scheelite-type YAsO<sub>4</sub> by r2SCAN => density 5.41 g/cm^3, formation energy ΔE<sub>cp</sub> relative to the most competing phases 7 meV per atom, cohesive energy per atom 5.67 eV/atom [experimental value: YAsO4 (chernovite, I41/amd): density 4.87 g/cm³]
Rb<sub>3</sub>U<sub>4</sub>O<sub>12</sub> [P4mm] by r²SCAN+U => formation energy -3.14 eV/atom
LaAlSiH [P4/nmm] by r2SCAN => cell volume per atom 17.6 A^3/atom
BaAu<sub>2</sub>Ge<sub>2</sub> [I4/mmm] by PBEsol with the coupling to phonons => Sommerfeld coefficient 7.65 mJ/(mol K²)